{"formula": "TaN", "sg": "P-6m2", "case": "Ge on Ta's site, rich limits set by the pure elements or spontaneous vacancies, ignoring other compounds", "xc": "PBEsol on r2SCAN geometries", "remark": "not checked against measurements", "dissolution energy of Ge from bulk Ge (Ta-rich) [eV]": 4.32, "dissolution energy of Ge from bulk Ge (N-rich) [eV]": 1.65}
{"formula": "AuAl2", "sg": "Fm-3m", "case": "W on Au's site", "xc": "optB86b-vdW on r2SCAN geometries", "remark": "not checked against measurements", "solution energy of W relative to bulk W and bulk Au [eV]": 3.37}